Calculated properties

compound & symmetry & case & theory & remark & result \\
\hline
Al6Re & Cmcm & jump of one host Al atom into a neighboring Al vacancy, 2.69 Å jump with fractional vector 0, 0, 0.3, from the 8f Al site to an equivalent one & RPBE + a wind-force scattering model & the same calculation in r2SCAN missed its lab check; the calculated sign isn't robust; its sign is often wrong in transition metals & electron-wind parameter K = ρZ_wind for I ∥ jump vector, counted negative when the wind drives the atom along the electron flow 16 μΩ-cm \\
Mo_3 cluster on the clean TiC(100) surface & - & putative global minimum, unreacted with the surface & RPBE & the same calculation in r2SCAN+rVV10 missed its lab check; rests on an intact structure that is metastable against reacting with the surface & energy gain per atom on clustering of isolated adatoms (positive if clustering is favorable) 0.72 eV; energy to remove one atom from the cluster as an isolated adatom 1.26 eV; E$_{f}$/atom, referenced to the bulk metal 1.78 eV; per-atom atomisation energy of the adsorbed cluster into gas-phase atoms, leaving the clean slab 3.88 eV \\
clean Si(001)-2×1, calculated in a cell of four dimers & - & reaction SiH3CH3(g) → SiH2CH3* + H* (dissociative adsorption) at the two atoms of one dimer (bare Si and bare Si), A = 1.18 nm² per surface cell & r2SCAN+rVV10 & - & ΔZPE‡ (transition state minus adsorbed state) -0.01 eV; zero-point vibrational energy (ZPVE) correction to the TS energy, relative to the separated reactants 0.01 eV; ZPE shift of the initial-state adsorption energy (before reaction) 0.02 eV; ZPE correction to the reaction energy, separated reactants → product 0.05 eV \\
aqueous conversion of [CeF4(H2O)2]⁻ (distorted octahedral, doublet) to [CeF4(H2O)]⁻ (trigonal bipyramidal, doublet) & - & balancing H2O in the liquid state & PBE0-D3(BJ)/SMD//B3LYP-D4 with no outer waters & not checked against measurements & Gibbs energy change under standard-state conditions at 25 °C -9.2 kJ/mol \\